Calculated properties

formula	system	functional	mean Bader charge per atom for 2 Zr atoms lying 1.9 Å from the defect center [e]	q_Bader(Zr) for one atom 2.7 Å from the defect center [e]	q_Bader(O) for one atom 2.7 Å from the defect center [e]	q_Bader(O) for one atom 2.8 Å from the defect center [e]	mean Bader charge per atom for 3 O atoms lying 2.9 Å from the defect center [e]	mean Bader charge per atom for 2 O atoms lying 3.1 Å from the defect center [e]
monoclinic ZrO₂	defect pair of a carbon-for-oxygen substitution and an oxygen vacancy defect, q = 0, 3-fold and 4-fold coordinated O sites, host O–Zr bond lengths 2.05–2.16 Å and 2.15–2.27 Å, respectively	r2SCAN meta-GGA	2.45	2.56	-1.35	-1.31	-1.34	-1.33